First-principles data

Q: What does r2SCAN ΔSCF on HSE06 geometries give for a Ga atom (bonded to 4 O at 1.80 to 1.92 Å; 4.8 Å from the defect's centre; 3.7 Å into the amorphous InGaZnO4 from the interface) at an O vacancy with added N (charge +5; 0.5 Å into the amorphous InGaZnO4 from the interface) in a stack of amorphous InGaZnO<sub>4</sub> with an amorphous SiO<sub>2</sub> overlayer (remark: atoms' shifts narrowly missed their lab check; one small model of the interface; includes a wider rearrangement of the stack; an unsure alignment; atoms move off their sites; the passivant doesn't stay bonded at the defect)?
A: The Ga 2p BE shift (reference: mean peak position inside the amorphous InGaZnO<sub>4</sub>, defect absent) is 0.37 eV.

Q: What does transition-state theory on RPBE//r2SCAN+rVV10 give for the reaction SiCl3* + H* → SiCl2* + HCl(g) (elimination from an adsorbed fragment; the group's Cl leaves with the other site's H, and its Si atom bonds to that site) at neighbouring atoms of two dimers in one row (Ge-SiCl3 and Ge-H) on otherwise H-covered Ge(001) with a (2×1) reconstruction (2.56 nm² slab cell) (remark: not checked against measurements)?
A: The log10 k (k in s⁻¹) at 300 °C is -6.8, the log10 k (k in s⁻¹) at 400 °C is -3.7 and the log10 k (k in s⁻¹) at 500 °C is -1.4.

Task: estimate the PBEsol result for Au_4/1T-PtSe<sub>2</sub> (monolayer) (non-reacted adsorption configuration) (remark: the same calculation in r2SCAN+rVV10 missed its lab check).
Answer: heaped or upright form energy, taken relative to the flat-lying form -0.34 eV

Task: estimate the harmonic transition-state theory on rev-vdW-DF2 result for the reaction Rh(MeCp)(chd)* → Rh(chd)* + (MeCp)* on Rh(111) precovered with 10.2 H per nm² (1.57 nm² cell, chd: 1,3-cyclohexadiene) (remark: this method missed its lab check on clean surfaces' barriers; the path may rise further; any barrier to entering the layer is left out; only an estimate, as no saddle converged; may be too fast, as any rise to the separated fragments isn't counted).
Answer: log10(reaction probability per collision from the gas) at 300 °C, site blocking by the layer ignored -0.1

Q: What does PBEsol give for the band of the skeletal bend at C bonded to three C and N (mixed with the rock of CH3 bonded to C; the highest in wavenumber of 3 such; one mode per cell) at the reacting site before the step O-SiH2(NHtBu)* + H2O → O-SiH2(OH)* + tBuNH2 (earlier: SiH2(NHtBu)2 binds at O-H and loses NHtBu as tBuNH2) on a-InGaZnO<sub>4</sub> terminated by OH at an areal density of 6.9 nm⁻² (lateral cell size 1.2 nm²) (remark: not checked against measurements; one small patch, and a learned potential made the glass; rough, from few k-points)?
A: The per-cell infrared absorption intensity summed over x and y in the surface plane is 6.6 km/mol.

Task: estimate the DD-r2SCAN result for lanthanum at the zirconium position complexed with an oxygen vacancy (La<sub>Zr</sub>–V<sub>O</sub>) in zirconium silicate (space group I4<sub>1</sub>/amd, no. 141) (charge-state-specific ground-state geometry) (remark: the supercell may bias an open shell's anisotropy; not checked against measurements).
Answer: rate of change of the formation energy with equibiaxial tensile strain in (001), charge -2, Fermi level at the top of the valence band -198 meV/%, strain derivative of the defect formation energy for uniaxial stress along [100] (tensile strain positive), charge state -2, E<sub>F</sub> at the VBM, minimum over defect orientations -137 meV/% and maximum strain derivative of the defect formation energy over orientations, uniaxial tension along [100], charge state -2, Fermi level at the VBM -51 meV/%

Q: What does r2SCAN give for an ordered substitutional alloy with Si occupying 1/8 of the N sites in aluminum nitride (space group P6<sub>3</sub>mc, no. 186) (wurtzite, charge-neutral Al<sub>8</sub>N<sub>7</sub>Si supercell, space group P3m1, uniaxial tension along [0001], other stress components relaxed)?
A: The deformation energy ΔE at 10.6% strain in tension is 108.6 meV/atom and the deformation energy ΔE at 11.2% strain in tension is 119.8 meV/atom.

Task: estimate the ωB97X-D3(BJ) result for gas-phase protolytic ligand exchange between PtF<sub>6</sub> and HN(CH<sub>3</sub>)<sub>2</sub> forming Pt(N(CH<sub>3</sub>)<sub>2</sub>)F<sub>5</sub> and HF.
Answer: newly formed H–F bond distance in product 2 0.93 angstrom and Mayer bond order of the second product's new hydrogen–fluorine bond 0.97

Task: estimate the binary-encounter-Bethe (BEB) theory on G0W0 levels//ωB97X-D3(BJ) result for gaseous Si(OEt)2 (name: diethoxosilicon) (remark: not checked against measurements).
Answer: total cross section for ionization by electron impact at 10 eV 0.139 Å², total cross section for ionization by electron impact at 12 eV 0.655 Å², total cross section for ionization by electron impact at 15 eV 2.33 Å², total cross section for ionization by electron impact at 20 eV 6.24 Å², total cross section for ionization by electron impact at 30 eV 12.1 Å² and total cross section for ionization by electron impact at 50 eV 17.1 Å²

Q: What does PBEsol give for rock-salt CaO with 1 Ba for Ca in 16 formula units (stress-free, space group Im-3m, pseudocubic axes a ≤ b ≤ c) (remark: the same calculation in r2SCAN+rVV10 missed its lab check)?
A: The soft TO mode frequency for E ∥ a is 223 cm-1, the ω<sub>soft</sub> (E ∥ b) is 223 cm-1, the soft-mode frequency (E ∥ c) is 223 cm-1, the relative weight of the soft mode in the phonon part of the permittivity (E ∥ a) is 0.65, the soft-mode fraction of the ionic dielectric tensor component ε<sub>ion</sub>,bb is 0.65 and the relative weight of the soft mode in the phonon part of the permittivity (E ∥ c) is 0.65.

Task: estimate the ωB97M-V/SMD//B3LYP-D4 result for the third transition state in the aqueous cleavage of the Si-O bond of Si(CH3)F2-OSiH3 (a cluster model of a low-k organosilicate) by HF (3 further explicit waters, etchant at 1 mol/L, associative path; at this point: Si-O breaks).
Answer: Wiberg index of the scissile Si–O bond to the leaving group 0.21, net atomic charge of the silicon centre from intrinsic atomic orbitals 1.96 e and intrinsic atomic orbital (IAO) charge of the departing oxygen -0.88 e

Q: What does rev-vdW-DF2 give for the surface reaction CHCHCCHCCH* + O* ⟶ CHCHCCHCC* + OH* on the Ir(100) slab (remark: not checked against measurements)?
A: The ΔE of reaction with adsorbates at infinite separation is 0.16 eV.

Q: What does r2SCAN give for nitrogen at the oxygen position complexed with scandium at the magnesium position (N<sub>O</sub>–Sc<sub>Mg</sub>) in magnesium oxide (space group Fm-3m, no. 225) (charge-state-specific ground-state geometry) (remark: the supercell may bias an open shell's anisotropy; not checked against measurements)?
A: The lowest of the three principal elastic dipole components, charge +1, Fermi level pinned to the VBM (positive = lattice dilation) is 4.3 eV, the intermediate principal value of the elastic dipole tensor (positive = expansive) for charge state +1, Fermi level at the VBM is 8.5 eV and the maximum principal elastic dipole, charge +1, E<sub>F</sub> − E<sub>VBM</sub> = 0 (positive for expansion) is 10.9 eV.

Task: estimate the binary-encounter-Bethe (BEB) theory on G0W0 levels//ωB97X-D3(BJ) result for gaseous WF5(OSiMe3) (name: pentafluoro(trimethylsiloxo)tungsten) (remark: not checked against measurements).
Answer: total cross section for ionization by electron impact at 100 eV 22.7 Å², total cross section for ionization by electron impact at 200 eV 19.6 Å², total cross section for ionization by electron impact at 500 eV 12.3 Å² and total cross section for ionization by electron impact at 1000 eV 7.64 Å²

Q: What does HSE06 ΔSCF on r2SCAN geometries give for an O atom (neighbours Zn at 1.95 Å (which has 4 O), Zn at 1.97 Å (4 O), Zn at 2.14 Å (4 O), In at 2.19 Å (5 O); 2.58 Å from the defect) at interstitial H (charge -1; as H on metal; nearest metals Zn at 1.7 Å, Zn at 1.8 Å, Zn at 2.4 Å, Zn at 3.0 Å and Zn at 3.3 Å) in amorphous In-Zn oxide (In:Zn = 1:3) (remark: not checked against measurements; a learned potential made the glass; it may ionize in a larger cell; usually not the lowest form at this charge; without the cell's charged background, about 0.2 eV higher per unit of positive charge)?
A: The O 1s XPS binding energy shift vs. the mean over O atoms in the defect-free film is -0.68 eV.

Q: What does r2SCAN with a full core hole give for an O atom (of a hydroxyl; neighbours Ga at 1.83 Å (which has 4 O), Zn at 2.00 Å (4 O); H at 1.035 Å; 1.04 Å from the defect) at interstitial H (charge +1; as a hydroxyl; nearest metals Ga at 2.3 Å, Zn at 2.3 Å, Ga at 2.4 Å, Ga at 2.6 Å and Zn at 2.8 Å) in Ga-Zn-O in the amorphous phase (Ga:Zn at. ratio 1:1) (remark: such values missed their lab check; a learned potential made the glass)?
A: The E<sub>onset</sub>(with defect) − E<sub>onset</sub>(without defect) for the same atom's O K-edge absorption is 1.72 eV and the shift of the intensity-weighted mean energy of the O K-edge absorption vs. the same atom with the defect absent is 0.95 eV.